## NbZrTe<sub>4</sub> (C2/m, No. 12), neutral antisite Te on the Nb sublattice (TeNb), 36-atom cell, chemical potentials of the pure elements
SG4 results
remark: doubtful: it includes the strain energy of another functional's geometry
E<sub>f</sub>: 1.64 eV

## TiSiSb, film, in (100) orientation,, film thickness ~9 Å, plane indexed on the ordered lattice, Hf replacing the outermost Ti atoms
r2SCAN meta-GGA results
electronic density of states near the Fermi level (within about 0.2 eV): 0.619 states/eV per atom

## Cu<sub>2</sub>ZnSnS<sub>4</sub> (CZTS) (I-4, No. 82), As substituting for Zn (AsZn), 1 of 4 replaced
r2SCAN meta-GGA results
unit-cell edge length a: 5.452 angstrom
unit cell dimension c: 10.94 angstrom
⟨d⟩ from the doped site to its 4 NNs: 2.507 angstrom
relative change in mean atomic volume: 2.546 %

## CuCNS (P63mc), Ga substituting for Cu, 1 in 8
HSE06 hybrid DFT results
remark: doubtful: it includes the strain energy of another functional's geometry
substitutional energy: 1.11 eV

## AgMoCa<sub>2</sub>O<sub>6</sub> (C2/m, No. 12)
PET-OMat-S (machine-learned potential) results
mean atomic volume: 13.6 Å3/atom

## Ta<sub>10</sub>Ge<sub>7</sub> (P-31m, No. 162)
r2SCAN meta-GGA results
computed energy band gap: 0.00 eV

## OsLaGe<sub>3</sub> (100) (I4mm, No. 107), film thickness 4.4 Å
HSE06 hybrid DFT results
work function Φ: 4.19 eV

## ZrTe3, sheet
r2SCAN meta-GGA results
remark: doubtful
work function Φ: 4.97 eV

## NbS (niobium monosulfide) (P3m1, No. 156), F substituting for S (FS), 1 of 18 replaced
DFT (PBEsol) results
substitutional energy: 0.27 eV

## Al<sub>3</sub>Au<sub>2</sub>IrZrHf<sub>2</sub> (010) (Amm2, No. 38), film thickness 11.6 Å
HSE06 hybrid DFT results
computed energy band gap: 0.00 eV

## NiY<sub>2</sub>F<sub>8</sub> (110) (C2/m, No. 12), film thickness 11.0 Å
SOGGA results
remark: doubtful: it includes the strain energy of another functional's geometry
surface energy: 1.02 J m-2

## AgLa<sub>6</sub>Mg<sub>5</sub> (010) (Cmmm, No. 65), film thickness 16.5 Å
HSE06 hybrid DFT results
electronic density of states near the Fermi level (within about 0.2 eV): 0.981 states/eV per atom

## ReMo<sub>3</sub>S<sub>5</sub>Se<sub>3</sub> (Cm, No. 8), neutral missing S atom (VS) (site 1 of 5), cell size N<sub>atoms</sub> = 24
vdW-DF2 results
remark: doubtful: the cells may differ in a second way, such as a distortion that only some of them made, so their differences needn't come from the stated change
electronic density of states near the Fermi level (within about 0.4 eV): 0.366 states/eV per atom

## BaGa (I4/mmm), (100) surface, 7.3 Å film
HSE06 hybrid DFT results
remark: doubtful: it includes the strain energy of another functional's geometry
surface energy: 0.61 J m-2

## GaCu<sub>2</sub>AuSc<sub>4</sub> (R-3m, No. 166), Ag substituting for Au (AgAu), 1 of 4 replaced
HSE06 hybrid DFT results
electronic density of states near the Fermi level (within about 0.4 eV): 0.517 states/eV per atom

## wurtzite CdTe (P63mc), P substituting for Cd, 1 in 18
r2SCAN meta-GGA results
unit-cell edge length a: 4.634 angstrom
unit cell dimension c: 7.588 angstrom